First-principles data

freestanding (001)-oriented ZrO2 thin film 6 cation layers thick, cut from the ferroelectric orthorhombic Pca2_1 phase, polar axis ∥ c, per 1×2 cell of 53 Å²: 2 OH⁻ on the positive face, 2 H⁺ on the negative face, 2 Ga-for-Zr substitutions, 1 O vacancy, with Ga in the surface cation layer at the negative end of the polarization by r²SCAN+rVV10 (remark: not checked against measurements) → average ECN of Ga 3.95, mean Ga bond distance 1.867 Å, average Bader effective charge of Ga 1.89 e, nearest-neighbor Ga–Ga distance 4.07 Å, shortest Ga–V_O distance 2.46 Å, bond-vector change averaged over bonds far from the dopants 0.01 Å